Simulation summary

r²SCAN run on CuAlSe2 (R3m), (11-20) surface, 7.9 Å film finished: mean nearest-neighbour (NN) spacing = 2.350 angstrom, film thickness measured between the outermost atomic centers = 6.946 angstrom, closest atom–atom distance = 2.291 angstrom
r²SCAN run on PtSrZn(112̄0) surface (P6̄m2), film thickness 4.3 Å finished: mean nearest-neighbour (NN) spacing = 2.646 angstrom, film thickness measured between the outermost atomic centers = 3.130 angstrom, closest atom–atom distance = 2.449 angstrom